Relaxed structures from a DFT study of the reaction Al(CH3)2Cl* → Al(CH3)2* + Cl* on Al-terminated γ-TiAl(110) precovered with 3.7 CH3CH(CH3)O per nm²

They can include metastable forms and reference structures, such as a clean host or a free molecule. Learned potentials proposed many of the starting structures, and made any amorphous part.

A slab (Al48C15H35O5Ti36), relaxed in rev-vdW-DF2 with the first 48 atoms held:
139
Lattice="12.1905 0 0 -4.0635 11.2331 0 0 0 27.5" pbc="T T F"
Al 0 1.404 6
Al 4.064 1.404 6
Al 8.127 1.404 6
Al 0 4.212 6
Al 4.064 4.212 6
Al 8.127 4.212 6
Al 0 7.021 6
Al 4.064 7.021 6
Al 8.127 7.021 6
Al 0 9.829 6
Al 4.064 9.829 6
Al 8.127 9.829 6
Ti 2.032 0 7.404
Ti 6.095 0 7.404
Ti 10.159 0 7.404
Ti 2.032 2.808 7.404
Ti 6.095 2.808 7.404
Ti 10.159 2.808 7.404
Ti -2.032 5.617 7.404
Ti 2.032 5.617 7.404
Ti 6.095 5.617 7.404
Ti -2.032 8.425 7.404
Ti 2.032 8.425 7.404
Ti 6.095 8.425 7.404
Al 0 1.404 8.808
Al 4.064 1.404 8.808
Al 8.127 1.404 8.808
Al 0 4.212 8.808
Al 4.064 4.212 8.808
Al 8.127 4.212 8.808
Al 0 7.021 8.808
Al 4.064 7.021 8.808
Al 8.127 7.021 8.808
Al 0 9.829 8.808
Al 4.064 9.829 8.808
Al 8.127 9.829 8.808
Ti 2.032 0 10.212
Ti 6.095 0 10.212
Ti 10.159 0 10.212
Ti 2.032 2.808 10.212
Ti 6.095 2.808 10.212
Ti 10.159 2.808 10.212
Ti -2.032 5.617 10.212
Ti 2.032 5.617 10.212
Ti 6.095 5.617 10.212
Ti -2.032 8.425 10.212
Ti 2.032 8.425 10.212
Ti 6.095 8.425 10.212
Al -0.001 1.403 11.609
Al 4.069 1.41 11.62
Al 8.126 1.398 11.606
Al -0.014 4.227 11.634
Al 4.073 4.221 11.643
Al 8.127 4.204 11.617
Al -0.009 7.03 11.643
Al 4.081 7.017 11.646
Al 8.116 7.027 11.625
Al -0.005 9.813 11.627
Al 4.072 9.814 11.618
Al 8.126 9.841 11.609
Ti 6.087 11.221 12.914
Ti 2.106 0.007 12.987
Ti 1.986 2.826 12.966
Ti 6.143 2.823 12.97
Ti 10.145 2.804 13.044
Ti 10.099 5.622 13.038
Ti -2.135 8.415 12.989
Ti 2.086 8.419 13.007
Ti 1.979 11.214 12.958
Ti 2.02 5.627 13.061
Ti 6.141 5.627 13.058
Ti 6.134 8.43 13.097
Al -0.003 4.214 14.35
Al 4.062 1.392 14.412
Al 8.077 1.41 14.412
Al -0.019 1.458 14.388
Al 4.043 4.249 14.411
Al 8.11 4.182 14.356
Al -0.095 6.971 14.413
Al 4.088 7.023 14.378
Al -0.001 9.838 14.417
Al 4.048 9.827 14.446
Al 8.114 9.846 14.423
Al 8.31 7.015 14.751
O 8.178 0.03 15.747
O 0.108 0.077 15.68
O 4.167 2.824 15.686
O 0.02 8.375 15.666
H 6.055 11.148 16.437
O 8.386 6.945 16.515
H 5.856 3.393 16.741
H 5.766 6.439 16.743
H 9.343 2.236 16.848
H -1.512 10.944 16.777
C 9.119 0.069 16.872
H 5.674 0.91 16.875
H 1.491 2.025 16.975
C 4.872 2.932 16.963
H 2.316 7.676 16.98
H 2.058 9.438 17.008
H -2.514 9.484 16.969
C 0.464 0.123 17.094
C 0.238 8.274 17.113
H 0.31 6.111 17.215
H -0.25 2.167 17.347
H -1.347 6.796 17.31
H 7.164 8.448 17.25
H 4.726 9.2 17.32
C -2.363 10.514 17.328
H 3.893 4.821 17.41
C 1.708 8.481 17.422
C 9.053 1.431 17.543
C 0.655 1.567 17.528
C 7.53 7.432 17.529
C 5.086 1.549 17.555
C -0.299 6.942 17.611
H -0.344 9.092 17.564
H 7.742 10.912 17.647
C 6.317 6.52 17.693
H 4.119 1.062 17.758
C 4.738 10.173 17.837
H 8.034 1.633 17.908
C 4.065 3.839 17.878
H 6.657 5.51 17.977
H 3.086 3.386 18.099
H 3.761 10.332 18.317
H 9.738 1.461 18.404
H -2.123 10.484 18.404
H 5.631 1.631 18.508
H 5.632 6.893 18.472
H 1.868 8.488 18.513
H 0.883 1.607 18.605
H 5.507 10.125 18.624
H -0.242 6.905 18.711
H 9.183 8.177 18.744
H 4.6 4.003 18.825
C 8.3 7.533 18.845
H 8.642 6.53 19.149
H 7.659 7.939 19.644
